Calculated properties

Task: estimate the MACE-MPA-0 (machine-learned potential) result for trigonal LaScNi₂Al₂ (space group P3̄m1, no. 164) (remark: without LO-TO splitting).
Answer: highest phonon wavenumber at q = 0 (without LO–TO splitting) 292 cm^-1